First-principles data

[r²SCANh] NiHf(BO3)2 (R-3): calculated minimum direct band gap = 4.99 eV, bandgap calculated with spin–orbit coupling (SOC) = 4.95 eV, density = 6.15 g/cm³, decomposition energy (negative if stable) = 3 meV atom⁻¹
[r²SCAN+U] K7Mo3O13 (P-1), (100) surface, on: anion: energy of adsorption Ead of H bound to an anion = -2.81 eV
[the study of a defect (r²SCAN, against HSE06's band edges)] BeSiAs2 (Pna21), interstitial H: mid-gap defect formation energy in the most favourable chemical-potential limit = 1.86 eV
[HSE06+D3] BiO₄Y (C2/c, no. 15): calculated bandgap = 2.5 eV